Simulation summary

Hf3TiCN3 (space group Pmmm)
functional: PET-OMAD-S (machine-learned potential)
bulk modulus: 247 GPa